| formula | case | theory | remark | result |
|---|---|---|---|---|
| Mo(OH)3Cl2 + H2O → Mo(OH)4Cl + HCl protolysis transition state in the gas phase | on the doublet potential energy surface | ωB97X-D3(BJ) | - | bond-forming H···Cl distance 1.42 Å; Mayer bond order (MBO) of the H–Cl bond being formed 0.68 |
| amorphous Ga-Zn oxide (Ga:Zn = 2:1) | O atom (bonded to 1 Ga and 2 Zn; 2.96 Å from the defect) at interstitial H (charge -1; as a hydroxyl; nearest metals Ga at 2.5 Å, Zn at 2.6 Å, Ga at 2.7 Å, Zn at 2.7 Å and Zn at 2.9 Å) | HSE06 on r²SCAN geometries | such values missed their lab check; a learned potential made the glass; metals trap two of the electrons; includes a lasting rearrangement of the glass | C_Q(¹⁷O) 4.99 MHz |
| reaction IrCp(CO)2* → Ir(cyclo[CCHCHCHCH])(CO)2* + H* on Ir(100) | - | harmonic transition-state theory on optB88-vdW//rev-vdW-DF2 | the same calculation in rev-vdW-DF2 missed its lab check on barriers; it probably has a faster way to split | log10 of the fraction of gas-phase collisions with the surface that lead to reaction at 300 °C 0.0 |
| NiAl (CsCl-type) Σ9[1-10](221) STGB with Sn on Ni sites | 1.35 at/nm² of solute | r²SCAN | a lower structure may exist | minimum Sn-Ni internuclear distance 2.49 Å; minimum Sn-Al internuclear distance 2.62 Å; q_Bader(Sn solute) -1.05 e; grain boundary expansion relative to the clean boundary, measured along the boundary normal 0.18 Å |
| V_O near the interface of orthorhombic HfO2 with its (100) face on amorphous Al2O3 | a-Al2O3 side, 1.0 Å from interface 2, local coordination 2 Al + 1 Hf | TASK | one site in one model; shallow levels aren't counted; a lower structure may be missing | most stable charge state for E_F at the valence band maximum of orthorhombic HfO2 2 e; stable charge state (E_F at CBM of orthorhombic HfO2) 0.00 e |
| transition state of the gas-phase protolysis Ru(MeCp)2 + HCOOH → Ru(HCOO)(MeCp) + MeCpH | singlet path; MeCpH: 1-methylcyclopentadiene | ωB97X-D3(BJ) | - | magnitude of ν_imag 325 cm^-1; sum of Hirshfeld atomic charges Σq over the fragment from reactant 1 0.55 e |
| Al(CH3)2Cl adsorbed on Al/Cu-terminated θ-CuAl2(101) | - | rev-vdW-DF2 | - | shortest Al-Cu distance (adsorbate Al, surface Cu) 2.49 Å; nearest-neighbour distance from adsorbate Al to surface Al 3.09 Å; shortest Cl-Al distance (adsorbate Cl, surface Al) 2.26 Å; aluminum–carbon bond length in the adsorbate 1.97 Å; aluminum–chlorine bond length in the adsorbate 2.52 Å |
| amorphous In-Zn-O with In:Zn = 1:3 | In atom (bonded to 5 O at 2.08 to 2.24 Å), non-defective cell, melt-quench realization 5 | r²SCAN with semicore states | such values missed their lab check, which had only other elements; a learned potential made the glass; the sign means little, as η is near 1 | ¹¹⁵In quadrupolar coupling constant C_Q -138 MHz |